Formula  Space group  Functional  Shear modulus of elasticity [GPa]  Tensile modulus [GPa]  Poisson's ratio  Density [g/cm³]  Modulus of hydrostatic compression [GPa]  Universal anisotropy index (5G_V/G_R + K_V/K_R − 6)
FePd₂Pt₅  I4/mmm, No. 139  r2SCAN meta-GGA  77.2  208  0.35  17.3  232  0.95
Hf3GeN  Cmcm  r2SCAN meta-GGA  102  259  0.26  12.8  180  0.49
PbTeO₄  C2/c, No. 15  r2SCAN meta-GGA  66.8  163  0.22  8.20  93.4  1.4
ScPdCuSi₂  I-4m2, No. 119  r2SCAN meta-GGA  59.7  157  0.31  5.90  139  0.10